First-principles data

AgAsS in Pnma
functional: r2SCAN + SOC
remark: The undoped crystal's own electrons and holes change the coefficient by 10 μV/K or more up to 10¹⁸ per cm³ at 300 K, up to 10¹⁹ at 600 K and up to 10²⁰ at 900 K, and the second set's often at heavier doping and lower temperature too. Those values, of which some even have their sign reversed, hang on the gap, and on giving electrons and holes the same relaxation time. r2SCAN usually makes a gap too narrow. HSE06 gives these bands a gap of 0.60 eV
undoped conductivity over relaxation time (a, 300 K): 0.062 ×10¹⁸ per Ω m s
undoped conductivity over relaxation time (a, 600 K): 0.49 ×10¹⁸ per Ω m s
undoped conductivity over relaxation time (a, 900 K): 1.4 ×10¹⁸ per Ω m s
undoped conductivity over relaxation time (b, 300 K): 0.57 ×10¹⁸ per Ω m s
undoped conductivity over relaxation time (b, 600 K): 4.2 ×10¹⁸ per Ω m s
undoped conductivity over relaxation time (b, 900 K): 10 ×10¹⁸ per Ω m s

BiScTe3 in R3m
functional: r2SCAN+rVV10 and r2SCAN
largest shear thickness coupling k2: 5.0 %
largest clamped film e31f: 0.60 C/m²
largest harvesting figure: 0.9 GPa

ZnCrO4 (zinc chromate) in Cmcm, calculated at 600 K
functional: r²SCAN
frequency below which heat is carried (50%): 72 cm-1
frequency below which heat is carried (90%): 228 cm-1

BaMnO3 (barium manganite) in P63cm
functional: r2SCAN+U
mean phonon frequency (Ba): 91 cm-1
mean phonon frequency (Mn): 341 cm-1
mean phonon frequency (O): 426 cm-1

Zn2Al2S5 in P21, calculated at 600 K
functional: r²SCAN
lattice thermal conductivity: 4.1 W/(m K)
isotopically pure lattice thermal conductivity: 4.1 W/(m K)
lattice thermal conductivity in 100 nm grains: 2.2 W/(m K)
lattice thermal diffusivity: 2.1 mm²/s
isochoric heat capacity: 1.92 MJ/(m³ K)
heat capacity weighted anharmonic linewidth percent of frequency: 2.6

Mg7SiN6 in Ibam, electron carriers
functional: HSE06 + SOC
Seebeck coefficient at 600 K (doping 1e+18 per cm³): -421 μV/K
Seebeck coefficient at 600 K (doping 1e+19 per cm³): -230 μV/K
Seebeck coefficient at 600 K (doping 1e+20 per cm³): -80 μV/K

Ca3Mg2Cu2As4 in P-3m1
functional: r²SCAN
rms displacement at 298 K (As, c): 0.095 Å
rms displacement at 298 K (As, perpendicular to c): 0.081 Å

orthorhombic gadolinium aluminate
functional: r²SCAN
rms displacement at 298 K (O, a): 0.070 Å
rms displacement at 298 K (O, b): 0.068 Å
rms displacement at 298 K (O, c): 0.067 Å